Simulation summary

Cu at the Σ5 (310)[001] symmetric tilt grain boundary of Rh (fcc) (substituting for Rh, 1.09 solute atoms per nm²) was studied in DFT-r2SCAN, where its closest Cu-Rh approach equals 2.42 Å, its Bader partial charge on the Cu solute equals 0.20 e and its change in grain boundary normal expansion with respect to the clean boundary equals -0.02 Å.